{"formula": "monoclinic MnO₄ScTi", "sg": "C2/c", "case": "double counting: following, kelvin: 600", "xc": "PBEsol+DMFT at 600 K", "magnetic-ion contribution to the states at the poorer edge of that gap [%]": 80}
{"formula": "monoclinic Cs₂MoO₄", "sg": "C2/m", "measured": "Cs2MoO4 (orthorhombic, Pnma): density = 4.36 g/cm³ (ceramic, 298 K, theoretical density from X-ray lattice parameters, powder XRD)", "xc": "HSE06", "theoretical minimum direct band gap [eV]": 6.26, "density [g/cm3]": 4.24}